Pnma HfSi(210) on Pca21 HfO2(100) / r²SCAN+rVV10 (remark: this method failed a lab check: work of separation) / separation work: 1.80 J/m^2
Ti3SiC2 (0001) (P63/mmc) on Ge (111) (Fd-3m) / r²SCAN+rVV10 (remark: this method failed a lab check: work of separation) / separation work: 3.32 J/m^2
ScAl3 (110) (Pm-3m) on ZnSe (110) (F-43m) / r²SCAN+rVV10 (remark: this method failed a lab check: work of separation) / separation work: 1.53 J/m^2
TiN (100) (Fm-3m) on TaN (100) (Fm-3m) / r²SCAN+rVV10 / separation work: 3.69 J/m^2 / minimum interfacial distance: 2.12 Å / work function difference (film minus the substrate): -0.16 eV
P-3m1 Co2AlSi2(01-11) on I-42m Cu2CdSiTe4(001) / r²SCAN+rVV10 (remark: this method failed a lab check: work of separation) / separation work: 0.97 J/m^2
ZrTe3 (001) (P21/m) on CaIn2P2 (10-10) (P63/mmc) / r²SCAN+rVV10 (remark: this method failed a lab check: work of separation) / separation work: 0.49 J/m^2
ZrRh3 (111) (Pm-3m) on MoS2 (0001) (P63/mmc) / r²SCAN+rVV10 (remark: this method failed a lab check: work of separation) / separation work: 1.97 J/m^2
P42/mmc PtS(101) on R-3m NaHF2(01-12) / r²SCAN+rVV10 / separation work: 0.39 J/m^2 / minimum interfacial distance: 2.25 Å / interface dipole potential step ΔV: 1.41 eV
P63/mmc Na3Sb(0001) on R-3 CaSnO3(0001) / r²SCAN+rVV10 / separation work: 1.19 J/m^2 / minimum interfacial distance: 2.46 Å / interface dipole potential step ΔV: 1.80 eV
Re (0001) (P63/mmc) on Pd7Se2 (100) (P21/c) / r²SCAN+rVV10 / separation work: 3.36 J/m^2 / minimum interfacial distance: 2.61 Å / work function difference (film minus the substrate): 0.06 eV
HfTe3 (001) (P21/m) on RuAl (100) (Pm-3m) / r²SCAN+rVV10 / separation work: 3.24 J/m^2 / minimum interfacial distance: 2.54 Å / work function difference (film minus the substrate): 0.28 eV
MnS (100) (Fm-3m) on ScAlN2 (010) (Pmc21) [wurtzite (10-10)] / r²SCAN+rVV10 / separation work: 1.53 J/m^2 / minimum interfacial distance: 1.95 Å / interface dipole potential step ΔV: 1.36 eV